DFT results

According to r2SCAN meta-GGA, KTbCr₂O₈ (P2₁2₁2₁, orthorhombic) has an electrons per atom (filled shells, K 3p) of 6.0, a band centre from the valence band top (filled shells, K 3p) of -10.89 eV, an electrons per atom (filled shells, Tb 5d) of 1.1, a band centre from the valence band top (filled shells, Tb 5d) of -2.90 eV, an electrons per atom (filled shells, Cr 3d) of 3.9 and a band centre from the valence band top (filled shells, Cr 3d) of -3.62 eV.

According to r2SCAN meta-GGA, CeIn₂ (Imma, orthorhombic) has a volume of 27.8 Å³/atom.

At the r2SCAN+rVV10 level, RaIF (P4/nmm, tetragonal) shows an elastic constant (C11) of 59.6 GPa, an elastic constant (C12) of 25.4 GPa, an elastic constant (C13) of 27.2 GPa, an elastic constant (C33) of 40.9 GPa, an elastic constant (C44) of 19.2 GPa and an elastic constant (C66) of 25.1 GPa.

At the HSE06 hybrid DFT level, Sr₄AlMoO₈ (Cmmm, orthorhombic) shows a computed least direct gap of 1.44 eV.

At the r2SCAN+rVV10 level, Pt₅RhSe₁₂ (C2/m, monoclinic) shows an electrons per atom (filled shells, Pt 5d) of 8.4, a band centre from the Fermi level (filled shells, Pt 5d) of -4.08 eV, an electrons per atom (filled shells, Rh 4d) of 7.9, a band centre from the Fermi level (filled shells, Rh 4d) of -2.45 eV, an electrons per atom (filled shells, Se 4p) of 4.3 and a band centre from the Fermi level (filled shells, Se 4p) of -3.51 eV.

According to r2SCAN meta-GGA, MoRuP (P6̄2m, hexagonal) has a volume of 13.5 Å³/atom.

At the r2SCAN meta-GGA level, La₂Cu₄AsP₃ (P4̄m2, tetragonal) shows a colour CIELAB (L*) of 75, a colour CIELAB (a*) of 0.00, a colour CIELAB (b*) of -3 and a colour CIELAB (C*) of 3.

According to r2SCAN+U, MnV₄O₁₂ (C2, monoclinic) has an elastic constant (C44) of 26.7 GPa, an elastic constant (C55) of 24.4 GPa, an elastic constant (C66) of 41.7 GPa, an elastic constant (C15) of -6.6 GPa, an elastic constant (C25) of 3.7 GPa and an elastic constant (C35) of -0.8 GPa.

According to r2SCAN meta-GGA, weberite-type Sm₃TaO₇ (Cmcm, orthorhombic) has an elastic constant (C11) of 251 GPa, an elastic constant (C12) of 104 GPa, an elastic constant (C13) of 108 GPa, an elastic constant (C22) of 291 GPa, an elastic constant (C23) of 122 GPa and an elastic constant (C33) of 323 GPa.

According to r2SCAN meta-GGA, Mn2FeGa3 (Cmce) has a states at the Fermi level per eV per atom of its element (Mn 3d) of 0.33, a states at the Fermi level per eV per atom of its element (Fe 3d) of 0.39, a states at the Fermi level per eV per atom of its element (Ga 4s) of 0.008 and a states at the Fermi level per eV per atom of its element (Ga 4p) of 0.16.

At the r2SCAN meta-GGA level, NbNi₅ (F4̄3m, cubic) shows a site moments (Nb) of -0.07 μB.

At the r2SCAN meta-GGA level, ScNbGe (I4/mmm, tetragonal) shows a quadrupole coupling size (Nb) of 8.90 MHz, a highest NQR line (Nb) of 1.48 MHz, a field gradient Vzz (Ge) of -2.19 ×10²¹ V/m², a field gradient's asymmetry (Ge) of 0.00, a quadrupole coupling size (Ge) of 10.4 MHz and a highest NQR line (Ge) of 1.73 MHz.